{"compound": "bare W(100)", "system": "one impact of a neutral 25 eV He atom, incident along the normal, on a line that passes 0.55 Å from W at the top and 1.49 Å from W 1.5 Å below the top, slab at 0 K", "method": "r2SCAN molecular dynamics", "remark": "one trajectory, not a mean", "maximum depth d_max of He below the topmost host atom (negative above it) [Å]": -0.77, "minimum projectile–W distance along the trajectory [Å]": 1.04, "max. recoil KE of any W slab atom [eV]": 1.23}